{"formula": "interstitial C at the (111) twin boundary in MnP-type NiSi", "case": "0.88 solute atoms per nm²", "xc": "RPBE", "remark": "not checked against measurements", "most-stable-site segregation energy, bulk NiSi same-site reference, negative when bound [eV]": -1.47}